DFT results

With DFT-PBEsol, we obtain for In2Si5 (space group R-3m) a computed band gap E<sub>g</sub> of 0.00 eV. With HSE12s, we obtain for AlCu<sub>5</sub> (space group #10) (fixed NiCu<sub>5</sub> cell) a computed band gap E<sub>g</sub> of 0.00 eV. With DFT (LDA), we obtain for Cs<sub>3</sub>H<sub>2</sub>F (space group #164) a computed band gap E<sub>g</sub> of 2.42 eV. With BLYP, we obtain for Pd<sub>5</sub>Al (space group #59) a computed band gap E<sub>g</sub> of 0.00 eV. Calculations on AlIn<sub>5</sub>N<sub>5</sub>As (space group #187) with DFT (LDA) yield a computed band gap E<sub>g</sub> of 0.00 eV. Calculations on Ag<sub>3</sub>HfF<sub>7</sub> (space group #8) (+2.4% strain applied along the [100] axis) with DFT (LDA) yield a computed band gap E<sub>g</sub> of 1.45 eV. With rVV10, we obtain for C9H9ClN2O2 (space group P-1) (+0.8% biaxial strain in the (001) plane) a computed band gap E<sub>g</sub> of 2.30 eV. With DFT (LDA), we obtain for Ca4TeSF4 (space group Cmmm) (+2.4% uniaxial strain along [010]) a computed band gap E<sub>g</sub> of 2.26 eV. With DFT-HSE06, we obtain for Au<sub>2</sub>MoO<sub>4</sub> (space group #227) a computed band gap E<sub>g</sub> of 1.98 eV. With DFT-HSE06, we obtain for TiAl2 (space group Cmmm) (at 3 GPa) a computed band gap E<sub>g</sub> of 0.00 eV. Calculations on GdSc2ZnN (space group P4/mmm) (at 2.5 GPa) with DFT-HSE06 yield a computed band gap E<sub>g</sub> of 0.00 eV. With MGGAC, we obtain for HfZrIr<sub>2</sub>Co<sub>2</sub>Cd<sub>2</sub> (space group #115) (fixed HfZrIr<sub>2</sub>Co<sub>2</sub>In<sub>2</sub> cell) a computed band gap E<sub>g</sub> of 0.00 eV.